First-principles data

methylated a-SiO<sub>2</sub> representing SiOCH, with surface densities of 2.8 nm⁻² for Si-CH<sub>3</sub> and 1.4 nm⁻² for OH, reaction C3H9OSi* + H* → C3H10OSi at a full inhibitor layer of hexamethyldisilazane (bound by SiMe3(NHSiMe3) + H* → SiC3H9* + SiC3H11N; 0.7 per nm²), 1.45 nm² surface unit cell by rev-vdW-DF2//r²SCAN+rVV10 (remark: r2SCAN+rVV10 missed its lab check on layers' densities and losses; from a constrained structure, not a true saddle; one patch of a glass that a learned potential made; the products lie above the transition state; the saddle may be that of another motion; the slab may have a lower form) → E<sub>a</sub> 5.23 eV
Si0.5Ge0.5(100)-(2×1), with one H on each dimer atom, etch step Cl2(g) → Cl (on a further Ge) + Cl (on a further Si), with the surface's Si-Ge parted (the first reaction of Cl2 near the Si-Ge dimer bond of (*Ge)2(*GeH)SiH), at a site where one Ge atom starts bonded to H at 1.54, Si at 2.40, Si at 2.41, Si at 2.44 Å, 1.22 nm² cell by HSE06-D3(BJ)//r²SCAN+rVV10 (remark: r2SCAN+rVV10 missed its lab check on barriers; another bond may react more easily; one random arrangement of the alloy) → activation energy E<sub>a</sub>, referenced to the adsorbed state 0.47 eV, transition-state energy relative to the separated reactants 0.23 eV, reverse barrier 3.50 eV, overall barrier height, max(E<sub>j</sub> − E<sub>i</sub>) for state j after state i 0.47 eV
F-covered monoclinic HfO<sub>2</sub>(-111), 18.3 F atoms/nm², ligand transfer F* + BCl3 → Cl* + BFCl2, which hands Cl to a top Hf atom (originally bonded to 5 F and 3 O; already with 2 Cl in place of as many F; already 2.8 Å from its original site), surface unit cell of 1.31 nm² by ωB97M-V//r²SCAN+rVV10 (remark: r2SCAN+rVV10 missed its lab check on barriers; a higher saddle may lie on the way; other bonds change too; the starting surface has a lower form; the surface is metastable, as it has a lower form) → activation energy E<sub>a</sub>, referenced to the adsorbed state 0.22 eV, overall activation energy with desorption included, taken as the largest climb from any state to a later one 1.08 eV
W(110), with half a layer of O in threefold hollows (2×1), reaction aniline → C6H6N* + H* (by C-H scission, with the H going to the surface's O), 1.13 nm² cell by optB88-vdW//r²SCAN+rVV10 (remark: r2SCAN+rVV10 missed its lab check on barriers) → activation energy E<sub>a</sub> referenced to the adsorbed state 1.31 eV, transition-state energy relative to the separated reactants 0.01 eV
hydroxylated α-Al2O3(0001), with 15.3 bridging OH per nm², reaction O-H* + O-SiMe2(NMe2)* → (O)2SiMe2* + HNMe2 (later ligand exchange; following O-H* + SiMe2(NMe2)2 → O-SiMe2(NMe2)* + HNMe2; the grafted Si is bonded to one O of the surface), 1.37 nm² cell by RPBE//r²SCAN+rVV10 (remark: r2SCAN+rVV10 missed its lab check on barriers) → E<sub>a</sub> 1.06 eV, reverse activation energy from the adsorbed products 1.24 eV
Si(110) slab with the remaining surface sites capped by H atoms, reaction BH2* + H* → BH* + H2(g) (elimination from an adsorbed fragment; the group's H leaves with the other site's H, and its B atom bonds to that site) at two bonded surface atoms (Si-BH2 and Si-H), 1.25 nm² surface cell by r²SCAN+rVV10 (remark: not checked against measurements; an unconfirmed saddle) → E<sub>a</sub> 1.97 eV, reverse activation energy relative to the adsorbed products 0.11 eV
bare TiN(100), reaction Ru(tmm)(CO)3 → Ru(tmm)(CO)2* + CO* (Ru(tmm)(CO)3 = tricarbonyl(trimethylenemethane)ruthenium), 1.16 nm² cell by rev-vdW-DF2//r²SCAN+rVV10 (remark: r2SCAN+rVV10 missed its lab check on barriers) → activation energy E<sub>a</sub> referenced to the adsorbed state 0.74 eV, transition-state energy relative to the separated reactants -0.30 eV
Ge(110) with H termination away from the reaction site, reaction Si2H6(g) → SiH3* + SiH3* (dissociative adsorption) at two bonded surface atoms (bare Ge and bare Ge), surface cell area 1.36 nm² by HSE06-D3(BJ)//r²SCAN+rVV10 with a ωB97M-V cluster correction (remark: r2SCAN+rVV10 missed its lab check on barriers) → E<sub>a</sub> (relative to the adsorbed state) 0.96 eV, transition-state energy relative to the separated reactants 0.46 eV, reverse barrier 2.64 eV, overall kinetic barrier (largest cumulative energy climb between any state and a later one) 0.96 eV
amorphous InGaZnO4 with 6.9 OH per nm², reaction OH* + BuSH → SBu* + H2O (BuSH = butanethiol), 1.16 nm² cell by r²SCAN+rVV10 (remark: this method missed its lab check on barriers; one patch of a glass that a learned potential made; the slab has a lower form) → activation energy E<sub>a</sub> referenced to the adsorbed state 0.27 eV, transition-state energy relative to the separated reactants -0.73 eV